Crystal, Symmetry, Theory, Result
hcp copper, P63/mmc, r2SCAN, elastic constant (C11) 244 GPa; elastic constant (C12) 144 GPa; elastic constant (C13) 100 GPa; elastic constant (C33) 287 GPa; elastic constant (C44) 46.0 GPa
Nb4AuZnC2, P-6m2, r2SCAN, absorption of a small sphere in water (400 to 700 nm) 12 μm²/μm³; absorption of a small sphere in water (700 to 1350 nm) 5.2 μm²/μm³